B in place of Si at the coincidence heterointerface of tetragonal MoSi2(110) and TiN(001) (Si replaced by a solute atom 1.4 Å from the interface, coverage one solute per 1.06 nm², 6 and 12 surface cells matched, relative rotation 1.7°, TiN strained 2.7% and -3.8%) was studied in DFT (r2SCAN) (remark: not checked against measurements; an idealized interface, with no sites tried inside the TiN), where its segregation energy E_seg (zero: solute substituting in bulk MoSi2, negative: bound) equals -0.91 eV.

Within DFT (r2SCAN), S substituting for Si at the tetragonal MoSi2(110)/N-terminated WC-type TaN(0001) coincidence interface (Si replaced by a solute atom 1.1 Å from the interface, coverage one solute per 0.71 nm², 4 and 9 surface cells matched, relative rotation 0.1°, TaN strained 2.8% and 2.5%) (remark: not checked against measurements; an idealized interface, with no sites tried inside the TaN; the solute relaxes over 1 Å off that site) is found to have a segregation energy E_seg (zero: solute substituting in bulk MoSi2, negative: bound) of -0.88 eV.

S on the Mo site at the tetragonal MoSi2(110)/O-terminated α-quartz SiO2(0001) coincidence interface (one solute atom per 1.59 nm², with SiO2 strained 4.4% and 4% to fit a 9:7 surface-cell match at 19° rotation) was studied in RPBE (remark: not checked against measurements; an idealized interface, with no sites tried inside the SiO2; the partner has distorted), where its min E_seg vs. substitutional solute in bulk MoSi2 (E_seg < 0: segregation favored) equals -5.95 eV.

Within DFT (PBEsol), Cu substituting for Mo at the coincidence interface of tetragonal MoSi2(110) with β-Si3N4(0001) (one solute atom per 0.53 nm², matched at 3:1 surface cells, rotated by 29.9°, Si3N4 strained by 3.1% and 2.8%) (remark: not checked against measurements; an idealized interface, with no sites tried inside the Si3N4) is found to have a min E_seg vs. substitutional solute in bulk MoSi2 (E_seg < 0: segregation favored) of -3.10 eV.

Within DFT (r2SCAN), Mo-site P at the symmetric tilt grain boundary with (103) boundary plane and [010] tilt axis in C11b MoSi2 (substituted for the most compressed Mo atom, one solute atom per 0.99 nm² of grain boundary) (remark: not checked against measurements) is found to have a segregation energy E_seg (zero: solute substituting in bulk MoSi2, negative: bound) of -0.78 eV.

Mn substituting for Mo at the coincidence interface of tetragonal MoSi2(110) with Si-terminated 3C-SiC(111) (substituting for Mo 1.4 Å from the interface plane, one solute atom per 0.71 nm², matched at 4:9 surface cells, rotated by 0.1°, SiC strained by -2% and -2.3%) was studied in DFT (r2SCAN) (remark: not checked against measurements; an idealized interface, with no sites tried inside the SiC), where its segregation energy E_seg (zero: solute substituting in bulk MoSi2, negative: bound) equals -1.23 eV.

Within RPBE, the S-for-Mo substitution at the coincidence interface of Ru(0001) on tetragonal MoSi2(110) (one solute atom per 1.24 nm², with Ru strained 1.6% and 1.3% to fit a 7:19 surface-cell match at 4.2° rotation) (remark: not checked against measurements; an idealized interface, with no sites tried inside the Ru) is found to have a min E_seg vs. substitutional solute in bulk MoSi2 (E_seg < 0: segregation favored) of -2.94 eV.